Calculated properties

With RPBE//r²SCAN+rVV10, we obtain for the reaction O-Cu(hfac)* + HCOOH → O-Cu(O2CH)* + Hhfac (co-reactant's ligand exchange; following O-H* + Cu(hfac)2 → O-Cu(hfac)* + Hhfac; the grafted Cu is bonded to one O of the surface) on hydroxylated α-cristobalite SiO2(101) with 4.9 single silanols per nm² (surface supercell of 1.63 nm²) (remark: r2SCAN+rVV10 missed its lab check on barriers; a higher saddle may lie on the way; the saddle may be that of another motion) an Ea,fwd, largest local-minimum-to-saddle rise of 1.05 eV, an ETS relative to separated reactants of 0.93 eV, a reverse barrier (largest rise from a minimum to a saddle) of -0.02 eV and a ΔE‡_overall, largest rise from any state to a subsequent one, desorption step included of 1.07 eV.
Calculations on the etch step (*Si)SiCl3 → *SiCl + SiCl2(g) (SiCl2 leaving; once the site has reacted with 2 HCl) on H-terminated Si(110) (one H per surface Si atom) (in-plane cell area of 1.25 nm²) with HSE06-D3(BJ)//r²SCAN+rVV10 with a CCSD(T) cluster correction (remark: r2SCAN+rVV10 missed its lab check on barriers; a higher saddle may lie on the way; a lower path may exist; other bonds change too) yield an activation energy of 0.73 eV.